Simulation summary

Compound & Space group & Case & Theory & Remark & Formation energy [eV] \\
\hline
AlCNbW & P3̄m1 & neutral Al(C) center (next to 6 W), 32-atom cell, from the pure elements & DFT-r2SCAN & - & 4.51 \\
La2Ir2Cu & C2/m & neutral Cu-on-Ir antisite, 30-atom cell, from the pure elements & DFT-r2SCAN & - & 1.08 \\
ordered BeZnS₁.₆Te₀.₄ & Cm & neutral Teᵢ center, 40-atom cell, from the pure elements & DFT-HSE06 & - & 4.33 \\
BiSbU & P4/nmm & neutral V(Bi) center, 24-atom cell, from the pure elements & BEEF-vdW & doubtful: it includes the strain energy of another functional's geometry & 0.89 \\
ScTiMn4 & F-43m & neutral Ti-on-Sc antisite, 24-atom cell, from the pure elements & DFT-PBEsol & - & -0.45 \\
LiZrCoGe & F-43m & neutral Co-on-Li antisite, 32-atom cell, from the pure elements & r²SCAN+rVV10 & - & 0.75 \\
Zr7In & Fm-3m & neutral In vacancy, 32-atom cell, In-rich & PET-MAD-S 1.6 (machine-learned potential) & - & 3.16 \\
Lu₂O₂S & P3̄m1 & neutral V(O) center, 30-atom cell, from the pure elements & DFT-r2SCAN & - & 6.78 \\
Ga₂YZn₆ & P4/mmm & neutral V(Y) center, 36-atom cell, from the pure elements & DFT-HSE06 & doubtful: it includes the strain energy of another functional's geometry & 3.39 \\
AgS₂Y & P4̄2₁m & neutral V(Y) center, 32-atom cell, from the pure elements & DFT-PBEsol & doubtful & 7.98 \\
I₆InY & - & neutral V(Y) center in a sheet, 32-atom cell, from the pure elements & DFT-PBEsol & - & 7.95 \\
AuHf₃N & Pm3̄m & neutral Au(Hf) center, 40-atom cell, from the pure elements & DFT-PBEsol & - & 2.56 \\